DFT results

| formula | symmetry | system | theory | remark | result |
|---|---|---|---|---|---|
| La2ScAlO6 | R-3 | - | hybrid DFT (HSE06) | - | computed band gap 6.05 eV |
| CdZnMgO$_{3}$ | P1 | - | DFT (PBEsol) | - | isotropic aggregate V$_{P}$ 5.559 km s⁻¹; aggregate shear-wave velocity V$_{S}$ 2.454 km s⁻¹; Debye temperature from elastic constants 350.0 K |
| Ge$_{3}$C | R3m | -2.25% uniaxial strain along [11-20] | DFT (PBEsol) | - | average electron speed at the Fermi level 4.382 10⁵ m/s; intraband plasma frequency ω$_{p}$ (isotropic average) 2.993 eV; directionally averaged resistivity–mean free path product 32.20 10⁻¹⁶ Ω m²; strain energy per atom 3.077 meV/atom; stress along the uniaxial loading direction (positive for tension) -2.528 GPa |
| PdRh$_{2}$Ti$_{3}$ | P4/mmm | - | SevenNet-0 (machine-learned potential) | without LO-TO splitting | top zone-centre optical mode 189 cm⁻¹ |